Simulation summary

DFT (PBEsol) predicts that the a fault with a vector of about [0.58 -0.66 0.5], which began as the Rh-rich antiphase boundary on (2 1 0) with displacement vector 1/2[1 -1 1] in CsCl-type RhAl (remark: not checked against measurements; it slid to another displacement vector as it relaxed) has an anti-phase boundary energy with μ_Al set to that of elemental aluminum of 2.681 J/m2.